Computed values

Compound & Symmetry & System & Method & Result \\
\hline
hexagonal PCl3 (phosphorus trichloride) & #173 & - & r2SCAN+D3(BJ) & mean atomic volume 29.4 Å^3/atom \\
rhombohedral Mg1 Pb3 S3 Se1 & #160 & - & HISS & computed electronic band gap 0.88 eV \\
NiAs-type titanium arsenide & #194 & +1.5% shear deformation between [11-20] and [1-100] & r2SCAN & D(E) averaged from about 0.2 eV below to about 0.2 eV above E_F 0.754 states/eV per atom; Fermi-surface average of v_F 3.135 10⁵ m/s; orientationally averaged unscreened plasma frequency 3.467 eV; ρ_0λ averaged over transport directions 13.65 10⁻¹⁶ Ω m²; E_strained − E_unstrained 0.718 meV atom⁻¹; shear stress σ_s 0.878 GPa \\
cubic Ag1 Cs2 F6 Rh1 & #225 & at the lattice parameters of Cs2KRhF6 & mBJ & computed electronic band gap 3.36 eV \\